Computed values

C6H18I6N2Pb (#14) by r2SCAN+rVV10 => gap slope with pressure -50.8 meV/GPa, calculated gap slope with log volume 0.70 eV, calculated least direct gap slope with log volume 0.62 eV, hydrostatic bulk modulus 13.8 GPa